Computed values

Crystal & System & Functional & Remark & Result \\
\hline
cluster of 4 Co atoms on the bare RuAl(110) surface & lowest-energy 2D structure, lying flat & DFT (PBEsol) & - & shortest Co-Co distance within the cluster 2.32 Å; shortest distance to a surface Al atom 2.32 Å; net Bader charge on the cluster -0.66 e; net Hirshfeld spin moment on the cluster 7.6 μB; adhesion energy against the free cluster frozen in this shape (positive if bound) 10.65 eV \\
Co3 cluster on a (101)-oriented α-cristobalite SiO$_2$ substrate with NH$_2$ at an areal density of 4.9 nm⁻² & lowest-energy 2D structure, lying flat & r²SCAN+rVV10 & may include a change of the surface itself; the surface is metastable, as it has a lower form; the flat form isn't level & shortest Co-Co distance within the cluster 2.24 Å; shortest distance to a surface N atom 2.06 Å; net Bader charge on the cluster -0.02 e; net Hirshfeld spin moment on the cluster 6.8 μB; adhesion energy against the free cluster frozen in this shape (positive if bound) 2.02 eV \\